10-cation-layer rutile (P42/mnm) TiO2(001) slab in vacuum, 2×2 supercell, 2 H2O adsorbed on each surface per 84 Å² cell by PBEsol on r2SCAN+rVV10 geometries (remark: not checked against measurements; these methods wrongly put other TiO2 phases below rutile) => ΔE vs. bulk rutile (P42/mnm) + free H2O at 0 K 218.3 meV per cation